First-principles data

With SCAN, we obtain for CCaO$_3$ [Pnma, No. 62] (+1.6% isotropic strain within the (001) plane) a conduction-band effective mass of 1.36 m_0.

Calculations on hexagonal Si$_2$W (+0.8% isotropic strain within the (0001) plane) with SevenNet-l3i5 (machine-learned potential) yield a strain energy of 1.186 meV atom⁻¹ and an avg. in-plane stress (+ = tension) of 1.647 GPa.

With PET-OMAD-S (machine-learned potential), we obtain for C$_3$InV$_4$ [P6$_3$/mmc, No. 194] (remark: without LO-TO splitting) a highest optical phonon frequency at Γ of 685 cm-1.

With LDA, we obtain for AgIrMoW [Pmm2, No. 25] ([100] axis strained uniaxially by -1.6%) a longest Mo–neighbour distance in the first coordination sphere of 2.818 angstrom and an average strain perpendicular to the loading direction of 0.421 %.

Calculations on an isolated sheet of Cl$_2$YZr (both in-plane lattice constants changed by +3.6%) with PBE yield a mean nearest-neighbour (NN) spacing of 2.728 angstrom, a z$_{max}$ − z$_{min}$ of the atomic positions of 5.962 angstrom, a shortest Cl–neighbor distance in the first coordination shell of 2.689 angstrom and a longest Cl–neighbour distance in the first coordination sphere of 2.767 angstrom.

Calculations on C$_2$NbTa [P-6, No. 174] with revTPSS (remark: doubtful: it includes the strain energy of another functional's geometry) yield a heat of formation of -0.20 eV atom⁻¹.

Calculations on O$_2$Si [P1, No. 1] (-2.4% isotropic strain within the (001) plane) with PBEsol yield a conduction-band effective mass of 0.58 m_0. When O2Si (amorphous) is measured, the electron mass is 0.5 m_e (film, tunnelling effective mass, thermally grown thin oxide, Fowler-Nordheim tunnelling).

Calculations on MoRu$_2$Ti [P4/mmm, No. 123] with AM05 yield a heat of formation of -0.24 eV atom⁻¹.

Calculations on an isolated sheet of GeSe (uniaxially strained in-plane by -2%, normal to a shortest lattice vector) with PBE yield an E$_{vac}$ − E$_{VBM}$ of 4.20 eV.

Calculations on MnO$_6$Sr$_2$Zr [P4/mmm, No. 123] with SCAN (remark: not the ground state; doubtful) yield a density of states within about 0.2 eV of the Fermi energy of 0.066 states/eV per atom and a spin polarization near the Fermi level of -26.70 %.

With SevenNet-0 (machine-learned potential), we obtain for Sr2TiCrO6 [P4/mmm] a lowest Γ-point phonon frequency excluding acoustic modes (imaginary reported as negative) of -195.2 cm-1.

Calculations on SSe$_5$Ti$_3$ [P3m1, No. 156] with PET-OMAD-S (machine-learned potential) (remark: doubtful: it includes the strain energy of another functional's geometry) yield a heat of formation of -1.18 eV atom⁻¹.